Computed values

Q: What does DFT (r2SCAN) give for Ti3Os4Ge (Im-3m)?
A: The atomic volume is 14.3 Å³/atom.

Task: estimate the DFT (r2SCAN) result for the (01-13) surface of lanthanum aluminum titanium oxide (La5Al3Ti3O18) (P3).
Answer: surface energy per unit area 1.31 J/m^2

Task: estimate the DFT (r2SCAN) result for a Vac_V^{0} center in ordered VSe0.75S0.25 (P-6m2) (μ_V at the V-rich limit).
Answer: defect formation enthalpy ΔHf 1.40 eV

Task: estimate the DFT (r2SCAN) result for cesium titanium nitride (CsTi24N27) (P-31m).
Answer: formation energy from the elements -1.81 eV/atom

Q: What does r²SCAN+rVV10 give for cesium neodymium cobalt silicide (CsNd8Co8Si8) (Cmmm)?
A: The formation energy from the elements is -0.57 eV/atom.

Q: What does DFT (r2SCAN) give for platinum titanium oxide (PtTi2O6) (P-31m)?
A: The magnetic moment per atom is 0.00 μ_B/atom.

Task: estimate the r²SCAN+rVV10 result for strontium bismuth telluride (Sr9Bi2Te6) (P-31m).
Answer: calculated density 4.76 g/cm^3, formation energy ΔEcp relative to the most competing phases 85 meV atom⁻¹ and cohesive energy 3.89 eV/atom

Task: estimate the PBEsol, at the ground state's structure result for La3Al5O12 garnet.
Answer: Ce(III) 5d level depth below EC (est.) 0.27 eV

Task: estimate the r²SCAN+rVV10 result for bismuth indium sulfide (Bi2In4S9) (P2_1/m).
Answer: hydrogenic acceptor binding energy 48.5 meV, effective acceptor Bohr radius aA 5.6 Å, ionisation energy of a hydrogen-like donor 7.7 meV, effective Bohr radius of a hydrogenic donor 33.4 Å and static dielectric constant for point-charge screening 28.4

Task: estimate the DFT (r2SCAN) result for barium tungsten rhenium oxide (Ba8W3Re2O24) (R-3m).
Answer: elongation of the Wulff shape 1, flatness of the equilibrium crystal shape 1.17, relative area of the most exposed facet family in the Wulff construction 63 %, weighted surface energy of the Wulff shape 0.50 J/m^2, 5 nm particle formation energy -2.628 eV/atom and sphericity of the equilibrium crystal shape 0.84

Task: estimate the DFT (r2SCAN) result for the (0001) surface of ThB2C (R-3m).
Answer: WF 2.86 eV

Q: What does DFT (PBEsol) give for scandium hafnium sulfide (Sc2HfS4) (Cmmm)?
A: The magnetic moment per atom is 0.00 μ_B/atom.

Task: estimate the DFT (r2SCAN) result for Nb3P2N2 (P-6m2).
Answer: formation energy from the elements -0.90 eV/atom

Q: What does G₀W₀@r²SCAN (with r²SCAN's spin-orbit coupling added) give for K2Nb2MoO6 (Amm2)?
A: The computed smallest direct gap from G0W0 with spin-orbit coupling is 1.94 eV and the lowest direct bandgap relative to the fundamental bandgap (one-shot GW with spin-orbit interaction) is 0.02 eV.

Task: estimate the DFT (r2SCAN) result for CuGeAsTe (Pmn21).
Answer: calculated density 5.78 g/cm^3, formation energy ΔEcp relative to the most competing phases 15 meV atom⁻¹, cohesive energy 3.31 eV/atom and density of states at the Fermi energy 0.14 per eV per atom

Q: What does r²SCAN+U+rVV10 give for Tl23Cu8MoIBr47 (P1) (remark: the magnetic order is undecided)?
A: The maximum magnetic moment on an individual atom is 2.32 μB, the magnetization is 0.01 T and the min(E_non-FM) − EFM is 0.0 meV per magnetic atom.

Task: estimate the r²SCAN+rVV10 result for the (0001) surface of tin vanadium iodide (SnV2I6) (P-31m).
Answer: E_vac − E_VBM 4.62 eV

Q: What does DFT (r2SCAN) give for Nb2Co3Al (P63/mmc)?
A: The maximum magnetic moment on an individual atom is 1.90 μB, the magnetization is 0.93 T, the spin polarization ratio at the Fermi energy (absolute value) is 20 % and the min(E_non-FM) − EFM is 27 meV per magnetic atom.

Task: estimate the HSEsol result for Li6TlPb8Cl24 (C2).
Answer: formation energy from the elements -1.38 eV/atom

Q: What does r²SCAN+U give for magnesium vanadium oxide (Mg2VO3) (Immm)?
A: The atomic volume is 9.6 Å³/atom.

Q: What does DFT (r2SCAN) give for In2SiF6 (C2/m)?
A: The atomic volume is 16.0 Å³/atom.

Task: estimate the DFT (r2SCAN) result for Ca6GeAsN2 (P4_2/mnm).
Answer: bulk elastic modulus 64 GPa

Q: What does DFT (r2SCAN) give for the (12-32) surface of ordered OsGe0.25Si0.75 (R3) (remark: may be polar)?
A: The surface energy per unit area is 2.29 J/m^2.

Q: What does r²SCAN+rVV10 give for MgRhSb (F-43m)?
A: The magnetic moment per atom is 0.00 μ_B/atom.